- the reaction MoI2* → MoI* + I* on Si-terminated tetragonal MoSi2(112): rev-vdW-DF2 d(Mo–I) at the transition state for the bond being cleaved 3.79 angstrom, absolute value of the transition-state imaginary frequency, frozen slab 20 cm⁻¹, net Bader charge of the adsorbate at the transition state -0.51 e, ΔE$_{ZPE}$‡ for the forward reaction -0.01 eV